## cubic Y$_{6}$Mg$_{23}$ in Fm$\bar{3}$m, interstitial hydrogen
DFT (r2SCAN) results
single-atom hydrogen binding energy in the host: 0.85 eV
ΔV on adding one H atom: 0.5 Å^3
total magnetic moment of the cell with one extra H atom relative to the pristine cell: 0.00 μ_B

## Rb3PbLa4Ta5O21 in Pm
DFT-PBEsol results
ρ: 6.43 g/cm^3
formation energy with respect to competing phases: 78 meV per atom

## Pt3In5 in C2/m, neutral Pt vacancy
DFT (r2SCAN) results
vacancy-induced change in total magnetic moment: 0.00 μ_B

## monoclinic KSbO$_{2}$ in C2/c
hybrid DFT (HSE06) results
calculated direct gap E$_{g}$^dir: 2.91 eV
calculated band gap with SOC: 2.91 eV

## Hf2AlN MAX phase in P63/mmc
r2SCAN+rVV10 results
E$_{f}$: -1.21 eV per atom

## VW4Ge2Si in I4/mcm, (321) surface
DFT-PBEsol results
specific surface energy: 2.31 J/m2

## trigonal La$_{2}$CBr$_{2}$ in P$\bar{3}$m1
hybrid DFT (HSE06) results
calculated VBM–CBM gap: 1.05 eV

## triclinic Li$_{3}$CuGa$_{2}$Al$_{2}$Ge$_{8}$N$_{16}$(11$\bar{1}$) surface in P1
DFT (r2SCAN) results
remark: may be polar
specific surface energy: 1.85 J/m2

## tetragonal ZrAs$_{2}$ in P4/nmm
DFT (r2SCAN) results
G-modulus: 52 GPa
elastic modulus: 136 GPa

## orthorhombic Ba$_{2}$TaAs$_{3}$ in Pnma
an optimally tuned hybrid with spin-orbit coupling results
calculated VBM–CBM gap: 1.35 eV

## orthorhombic Rb$_{2}$AgVTe$_{4}$ in Fddd
hybrid DFT (HSE06) results
calculated VBM–CBM gap: 1.00 eV

## tetragonal BiZn$_{2}$Ta$_{3}$O$_{12}$ in P$\bar{4}$2$_{1}$m
DFT (r2SCAN) results
E$_{f}$: -2.34 eV per atom

## Re4TcC3 in P63/mmc
DFT (r2SCAN) results
volume per atom: 11.1 Å³/atom

## monoclinic GaAsO$_{4}$ in P2$_{1}$/c
hybrid DFT (HSE06) results
calculated VBM–CBM gap: 3.21 eV

## trigonal K$_{3}$V$_{5}$O$_{14}$ in P31m
DFT (r2SCAN) results
bulk modulus B: 44 GPa

## tetragonal Ba$_{4}$Sb$_{2}$Te in I$\bar{4}$2d
hybrid DFT (HSE06) results
calculated direct gap E$_{g}$^dir: 1.58 eV
calculated band gap with SOC: 1.38 eV

## γ-InSe
r2SCAN+rVV10 results
bulk modulus B: 28 GPa
lab value: bulk modulus 24 GPa (γ, single crystal, single-crystal XRD)

## orthorhombic Zr$_{3}$SnO in Cmcm
DFT (r2SCAN) results
ρ: 7.45 g/cm^3
formation energy with respect to competing phases: 98 meV per atom
energy of cohesion: 6.05 eV per atom
Fermi-level density of states: 0.56 per eV per atom

## tetragonal ZrCuGe$_{2}$ in P4/nmm
DFT (r2SCAN) results
volume per atom: 16.5 Å³/atom

## gahnite (ZnAl$_{2}$O$_{4}$)
DFT (r2SCAN) results
ρ: 4.62 g/cm^3
formation energy with respect to competing phases: -66 meV per atom
energy of cohesion: 5.75 eV per atom
lab value: density 4.55 g/cm³ (gahnite)

## monoclinic Dy$_{2}$Ru$_{2}$GaSi$_{3}$ in P2$_{1}$/m
DFT-PBEsol results
E$_{f}$: -0.84 eV per atom

## Li2GeSe3 in Cmc21
DFT (r2SCAN) results
ρ: 3.74 g/cm^3
formation energy with respect to competing phases: 2 meV per atom
energy of cohesion: 3.34 eV per atom

## Mg2PBr in Pna21
DFT (r2SCAN) results
bulk modulus B: 35 GPa

## orthorhombic LaNi$_{4}$Si in Cmmm
DFT (r2SCAN) results
E$_{f}$: -0.50 eV per atom